First-principles data

* ThN(100) (Fm3̄m)/SrGd₂O₄(001) (Pnma) contact: r2SCAN+rVV10 with HSE06 band edges (remark: this method failed a lab check: a barrier's change between two metals on one substrate; 4f levels left out) electron barrier 0.55 eV, hole barrier 4.54 eV
* crystalline CuNb on top of a-HfSiO₄, with 4.5 interfacial O atoms per nm²: r2SCAN meta-GGA (remark: a learned potential made the glass) work function of the parted electrode 4.730 eV, unrelaxed work of separation 2.191 J/m²